Computed values

Compound	Space group	Theory	Result
Ba<sub>3</sub>Y<sub>2</sub>OsO<sub>9</sub>	P-3m1, No. 164	r²SCAN	O 2p orbital occupancy per atom 5.0; E<sub>F</sub>-referenced center of mass of the occupied O 2p partial DOS -2.87 eV
SrGe<sub>2</sub>VO<sub>7</sub>	C2, No. 5	r²SCAN+U	magnetization M 0.09 Bohr magnetons per atom